Simulation summary

- GaAs:S (F-43m, N_S = 3.4×10²⁰ cm⁻³, 1.56% of As sites), neutral dopants in a periodic supercell, undoped r2SCAN lattice parameters, without SOC: LAK on r²SCAN geometries (remark: not checked against measurements) L-valley energy relative to the conduction band minimum in the undoped host 0.271 eV, Δ(E_L − E_c) of the L conduction valley on doping 0.092 eV
- SiGe (F-43m) with N on 3.12% of the Si sites (7.3×10²⁰ cm⁻³), ordered alloy, periodic array of neutral dopants, at the undoped r2SCAN lattice, no spin-orbit coupling: HSE06 on r²SCAN geometries (remark: not checked against measurements) L-valley energy relative to the conduction band minimum in the undoped host 0.427 eV
- SiGe:N (F-43m, N_N = 7.3×10²⁰ cm⁻³, 3.12% of Ge sites), periodically doped ordered alloy, neutral dopants in the 3m-symmetric configuration, cell held at the pristine r2SCAN size and shape, no spin-orbit interaction: TASK on r²SCAN geometries (remark: not checked against measurements) L-valley energy relative to the conduction band minimum in the undoped host 0.541 eV
- SiGe (F-43m) with N on 1.56% of the Si sites (3.7×10²⁰ cm⁻³), ordered alloy, periodic array of neutral dopants, at the undoped r2SCAN lattice, no spin-orbit coupling: LAK on r²SCAN geometries (remark: not checked against measurements) L-valley energy relative to the conduction band minimum in the undoped host 0.451 eV
- GaAs (F-43m) with Cd on 3.7% of the Ga sites (8.1×10²⁰ cm⁻³), periodic array of neutral dopants, at the undoped r2SCAN lattice, no spin-orbit coupling: r²SCAN (remark: not checked against measurements) L-valley energy relative to the conduction band minimum in the undoped host 0.410 eV, Δ(E_L − E_c) of the L conduction valley on doping 0.015 eV
- SiGe (space group F-43m) doped with Ga to 1.5×10²¹ cm⁻³ (6.25% substitution of Si), atomically ordered alloy, neutral dopants on a regular lattice, r2SCAN cell of the dopant-free crystal, SOC off: TASK on r²SCAN geometries (remark: not checked against measurements) L-valley energy relative to the conduction band minimum in the undoped host 0.541 eV, Δ(E_L − E_c) of the L conduction valley on doping 0.016 eV
- SiGe:B (F-43m, N_B = 3.7×10²⁰ cm⁻³, 1.56% of Ge sites), atomically ordered alloy, neutral dopants on a regular lattice, r2SCAN cell of the dopant-free crystal, SOC off: LAK on r²SCAN geometries (remark: not checked against measurements) L-valley energy relative to the conduction band minimum in the undoped host 0.451 eV, Δ(E_L − E_c) of the L conduction valley on doping -0.013 eV
- GaAs (F-43m) with Ge on 3.12% of the Ga sites (6.9×10²⁰ cm⁻³), periodic array of neutral dopants, at the undoped r2SCAN lattice, no spin-orbit coupling: TASK on r²SCAN geometries (remark: not checked against measurements; its carriers are neither clearly free nor bound) L-valley energy relative to the conduction band minimum in the undoped host 0.337 eV
- GaAs (F-43m) with Cd on 1.56% of the Ga sites (3.4×10²⁰ cm⁻³), periodic array of neutral dopants, at the undoped r2SCAN lattice, no spin-orbit coupling: r²SCAN (remark: not checked against measurements) L-valley energy relative to the conduction band minimum in the undoped host 0.410 eV, Δ(E_L − E_c) of the L conduction valley on doping 0.000 eV
- GaAs (space group F-43m) doped with N to 1.4×10²¹ cm⁻³ (6.25% substitution of As), neutral dopants in a periodic supercell, undoped r2SCAN lattice parameters, without SOC: TASK on r²SCAN geometries (remark: not checked against measurements) L-valley energy relative to the conduction band minimum in the undoped host 0.340 eV
- SiGe:P (F-43m, N_P = 2.2×10²⁰ cm⁻³, 0.926% of Si sites), atomically ordered alloy, neutral dopants on a regular lattice, r2SCAN cell of the dopant-free crystal, SOC off: TASK on r²SCAN geometries (remark: not checked against measurements) L-valley energy relative to the conduction band minimum in the undoped host 0.541 eV, Δ(E_L − E_c) of the L conduction valley on doping 0.028 eV
- SiGe (space group F-43m) doped with B to 1.5×10²¹ cm⁻³ (6.25% substitution of Si), atomically ordered alloy, neutral dopants on a regular lattice, r2SCAN cell of the dopant-free crystal, SOC off: LAK on r²SCAN geometries (remark: not checked against measurements) L-valley energy relative to the conduction band minimum in the undoped host 0.450 eV, Δ(E_L − E_c) of the L conduction valley on doping -0.050 eV
- GaAs (F-43m) with Se on 3.7% of the As sites (8.1×10²⁰ cm⁻³), periodic array of neutral dopants, at the undoped r2SCAN lattice, no spin-orbit coupling: TASK on r²SCAN geometries (remark: not checked against measurements) L-valley energy relative to the conduction band minimum in the undoped host 0.337 eV, Δ(E_L − E_c) of the L conduction valley on doping 0.059 eV
- GaAs (F-43m) with C on 6.25% of the As sites (1.4×10²¹ cm⁻³), periodic array of neutral dopants, at the undoped r2SCAN lattice, no spin-orbit coupling: TASK on r²SCAN geometries (remark: not checked against measurements) L-valley energy relative to the conduction band minimum in the undoped host 0.340 eV, Δ(E_L − E_c) of the L conduction valley on doping 0.214 eV
- Tl-doped SiGe (F-43m, 3.7×10²⁰ cm⁻³, 1.56% of Ge sites substituted), ordered alloy, periodic array of neutral dopants, at the undoped r2SCAN lattice, no spin-orbit coupling: TASK on r²SCAN geometries (remark: not checked against measurements) L-valley energy relative to the conduction band minimum in the undoped host 0.541 eV, Δ(E_L − E_c) of the L conduction valley on doping -0.007 eV
- GaAs (space group F-43m) doped with Sn to 1.4×10²¹ cm⁻³ (6.25% substitution of Ga), neutral dopants in a periodic supercell, undoped r2SCAN lattice parameters, without SOC: r²SCAN (remark: not checked against measurements) L-valley energy relative to the conduction band minimum in the undoped host 0.411 eV, Δ(E_L − E_c) of the L conduction valley on doping -0.004 eV
- SiGe:Sb (F-43m, N_Sb = 3.7×10²⁰ cm⁻³, 1.56% of Si sites), atomically ordered alloy, neutral dopants on a regular lattice, r2SCAN cell of the dopant-free crystal, SOC off: LAK on r²SCAN geometries (remark: not checked against measurements) L-valley energy relative to the conduction band minimum in the undoped host 0.451 eV, Δ(E_L − E_c) of the L conduction valley on doping -0.013 eV
- SiGe (space group F-43m) doped with P to 1.5×10²¹ cm⁻³ (6.25% substitution of Ge), atomically ordered alloy, neutral dopants on a regular lattice, r2SCAN cell of the dopant-free crystal, SOC off: LAK on r²SCAN geometries (remark: not checked against measurements) L-valley energy relative to the conduction band minimum in the undoped host 0.450 eV, Δ(E_L − E_c) of the L conduction valley on doping -0.028 eV
- GaAs:S (F-43m, N_S = 8.1×10²⁰ cm⁻³, 3.7% of As sites), neutral dopants in a periodic supercell, undoped r2SCAN lattice parameters, without SOC: r²SCAN (remark: not checked against measurements) L-valley energy relative to the conduction band minimum in the undoped host 0.410 eV, Δ(E_L − E_c) of the L conduction valley on doping 0.102 eV
- GaAs:N (F-43m, N_N = 6.9×10²⁰ cm⁻³, 3.12% of As sites), neutral dopants in a periodic supercell, undoped r2SCAN lattice parameters, without SOC: HSE06 on r²SCAN geometries (remark: not checked against measurements) L-valley energy relative to the conduction band minimum in the undoped host 0.411 eV, Δ(E_L − E_c) of the L conduction valley on doping 0.547 eV
- SiGe:C (F-43m, N_C = 8.7×10²⁰ cm⁻³, 3.7% of Si sites), atomically ordered alloy, neutral dopants on a regular lattice, r2SCAN cell of the dopant-free crystal, SOC off: LAK on r²SCAN geometries (remark: not checked against measurements) L-valley energy relative to the conduction band minimum in the undoped host 0.451 eV
- SiGe:Al (F-43m, N_Al = 7.3×10²⁰ cm⁻³, 3.12% of Si sites), atomically ordered alloy, neutral dopants on a regular lattice, r2SCAN cell of the dopant-free crystal, SOC off: HSE06 on r²SCAN geometries (remark: not checked against measurements) L-valley energy relative to the conduction band minimum in the undoped host 0.427 eV, Δ(E_L − E_c) of the L conduction valley on doping 0.022 eV
- SiGe (F-43m) with P on 0.926% of the Ge sites (2.2×10²⁰ cm⁻³), ordered alloy, periodic array of neutral dopants, at the undoped r2SCAN lattice, no spin-orbit coupling: r²SCAN (remark: not checked against measurements) L-valley energy relative to the conduction band minimum in the undoped host 0.421 eV, Δ(E_L − E_c) of the L conduction valley on doping -0.062 eV
- SiGe (F-43m) with N on 3.7% of the Si sites (8.7×10²⁰ cm⁻³), ordered alloy, periodic array of neutral dopants, at the undoped r2SCAN lattice, no spin-orbit coupling: HSE06 on r²SCAN geometries (remark: not checked against measurements) L-valley energy relative to the conduction band minimum in the undoped host 0.430 eV, Δ(E_L − E_c) of the L conduction valley on doping 0.121 eV
- SiGe (space group F-43m) doped with Sb to 1.5×10²¹ cm⁻³ (6.25% substitution of Ge), atomically ordered alloy, neutral dopants on a regular lattice, r2SCAN cell of the dopant-free crystal, SOC off: LAK on r²SCAN geometries (remark: not checked against measurements) L-valley energy relative to the conduction band minimum in the undoped host 0.450 eV, Δ(E_L − E_c) of the L conduction valley on doping 0.014 eV
- GaAs (F-43m) with Se on 6.25% of the As sites (1.4×10²¹ cm⁻³), periodic array of neutral dopants, at the undoped r2SCAN lattice, no spin-orbit coupling: TASK on r²SCAN geometries (remark: not checked against measurements) L-valley energy relative to the conduction band minimum in the undoped host 0.340 eV, Δ(E_L − E_c) of the L conduction valley on doping 0.061 eV
- SiGe:Sb (F-43m, N_Sb = 2.2×10²⁰ cm⁻³, 0.926% of Si sites), atomically ordered alloy, neutral dopants on a regular lattice, r2SCAN cell of the dopant-free crystal, SOC off: LAK on r²SCAN geometries (remark: not checked against measurements) L-valley energy relative to the conduction band minimum in the undoped host 0.451 eV, Δ(E_L − E_c) of the L conduction valley on doping 0.009 eV
- SiGe (space group F-43m) doped with Sb to 1.5×10²¹ cm⁻³ (6.25% substitution of Si), atomically ordered alloy, neutral dopants on a regular lattice, r2SCAN cell of the dopant-free crystal, SOC off: r²SCAN (remark: not checked against measurements) L-valley energy relative to the conduction band minimum in the undoped host 0.421 eV, Δ(E_L − E_c) of the L conduction valley on doping 0.003 eV
- SiGe:Ga (F-43m, N_Ga = 7.3×10²⁰ cm⁻³, 3.12% of Ge sites), atomically ordered alloy, neutral dopants on a regular lattice, r2SCAN cell of the dopant-free crystal, SOC off: r²SCAN (remark: not checked against measurements) L-valley energy relative to the conduction band minimum in the undoped host 0.421 eV, Δ(E_L − E_c) of the L conduction valley on doping 0.012 eV
- GaAs:Si (F-43m, N_Si = 6.9×10²⁰ cm⁻³, 3.12% of Ga sites), neutral dopants in a periodic supercell, undoped r2SCAN lattice parameters, without SOC: r²SCAN (remark: not checked against measurements) L-valley energy relative to the conduction band minimum in the undoped host 0.409 eV, Δ(E_L − E_c) of the L conduction valley on doping 0.012 eV